{"compound": "CsZn4P2As", "space_group": "No. 123", "method": "r²SCAN", "heat of formation [eV atom⁻¹]": -0.40}
{"compound": "InScTi2Ag2", "space_group": "No. 107", "method": "GGA-PBEsol", "Voigt-Reuss-Hill Poisson ratio ν_VRH": 0.344, "longitudinal sound velocity v_l (polycrystalline) [km/s]": 4.534, "S-wave velocity of the polycrystalline material [km/s]": 2.209, "Debye temperature from elastic constants [K]": 281.4}
{"compound": "AlScO3", "space_group": "No. 11", "method": "evGW0@r2SCAN", "calculated band gap [eV]": 7.30}
{"compound": "IrAl3", "space_group": "P2/c", "method": "r²SCAN", "λ_ep": 0.381, "electronic mean free path at room temperature [nm]": 8.846}
{"compound": "Bi3O4Br", "space_group": "No. 123", "method": "GW (G0W0@r2SCAN)", "threshold energy for strong absorption (10 per micrometer) [eV]": 3.825, "reflectance at 589 nm [%]": 18.66, "refractive index at a wavelength of 589 nm": 2.521, "k at 589 nm": 0.000, "refractive index at a wavelength of 193 nm": 2.658, "k at 193 nm": 1.553}
{"compound": "ZrPd2Cu", "space_group": "No. 139", "method": "r2SCAN+SOC", "heat of formation [eV atom⁻¹]": -0.62}
{"compound": "PbGe7", "space_group": "P-4m2", "method": "HSE", "heat of formation [eV atom⁻¹]": 0.11}
{"compound": "ZrNbMoIr", "space_group": "No. 216", "method": "SCAN", "average volume per atom [Å3/atom]": 16.8}